{"compound": "monoclinic CsAuZnSe2", "space_group": "C2/m", "system": "neutral cesium vacancy, 30 atoms per supercell", "method": "LMBJ", "remark": "doubtful", "total spin magnetic moment of the cell [μ_B]": 0.333, "largest local magnetic moment (spin contribution) [μ_B]": 0.040}
{"compound": "monoclinic Pb2Ti3O8", "space_group": "C2/m", "method": "DFT-PBEsol", "electron effective mass [m0]": 1.28}
{"compound": "Au3In5Sn", "space_group": "Imm2", "system": "(010) surface, 13.9 Å film", "method": "r2SCAN+SOC", "E_vac − E_F [eV]": 4.29}
{"compound": "cubic K2NaCrH6", "space_group": "Fm-3m", "system": "(110)-oriented surface, thickness t = 8.5 Å", "method": "DFT (r2SCAN)", "CBM depth below vacuum [eV]": 2.32}
{"compound": "Ag2PbMnCl6", "space_group": "R-3", "system": "(10-10) surface, 7.7 Å film", "method": "DFT-PBEsol", "CBM depth below vacuum [eV]": 4.11}
{"compound": "monoclinic Zn2Sn2P3Sb", "space_group": "C2", "method": "DFT (r2SCAN)", "calculated largest spacing between adjacent energy levels near the Fermi level [eV]": 0.659, "calculated energy of the lowest unoccupied state relative to the highest occupied state [eV]": 0.659}
{"compound": "tetragonal BaAgTeF", "space_group": "P4/nmm", "method": "hybrid DFT (HSE06)", "calculated largest spacing between adjacent energy levels near the Fermi level [eV]": 2.441, "calculated energy of the lowest unoccupied state relative to the highest occupied state [eV]": 2.441}
{"compound": "Bi2Te2O7", "space_group": "C2/m", "method": "hybrid DFT (HSE06)", "calculated bandgap [eV]": 3.60}
{"compound": "orthorhombic VSe5", "space_group": "Cmcm", "method": "MS-B86bl", "remark": "doubtful: the k-mesh, or the interpolation on it, may be too coarse", "electronic density of states near the Fermi level (within about 0.4 eV) [states/eV per atom]": 0.151}
{"compound": "orthorhombic Ti5Ru6Al", "space_group": "Immm", "system": "neutral hydrogen interstitial, supercell size: 24 atoms, reference: pure elements", "method": "DFT (r2SCAN)", "E_f [eV]": 0.19}
{"compound": "B8 barium oxide", "system": "bromine atom occupying an oxygen lattice site, doped with 6.25% bromine", "method": "r2SCAN+D3(BJ)-ATM", "remark": "doubtful", "total spin magnetic moment of the cell [μ_B]": 0.092, "largest local magnetic moment (spin contribution) [μ_B]": 0.003}
{"compound": "orthorhombic CaMgGe", "space_group": "Pnma", "system": "(100)-oriented surface, thickness t = 11.1 Å", "method": "MS-PBEl", "remark": "doubtful: it includes the strain energy of another functional's geometry", "surface energy γ [J/m²]": 0.83}
{"compound": "CoSe2", "system": "(001) film, about 10 Å thick, with S for the outermost Se", "method": "DFT (LDA)", "net magnetic moment μ [μB/atom]": 0.12}
{"compound": "orthorhombic BaCo2Ga5", "space_group": "Immm", "system": "(100)-oriented surface, thickness t = 8.1 Å", "method": "r2SCAN+rVV10", "surface energy γ [J/m²]": 1.33}
{"compound": "orthorhombic YRh2Ga2", "space_group": "Cmme", "method": "HSE03", "electronic density of states near the Fermi level (within about 0.4 eV) [states/eV per atom]": 0.421}
{"compound": "LaFeO3", "space_group": "Imma", "system": "neutral Fe-on-La antisite, 40-atom cell", "method": "DFT (r2SCAN)", "electronic density of states near the Fermi level (within about 0.4 eV) [states/eV per atom]": 0.215, "spin polarisation near the Fermi level [%]": -41.53, "total spin magnetic moment of the cell [μ_B]": 44.6, "largest local magnetic moment (spin contribution) [μ_B]": 4.045}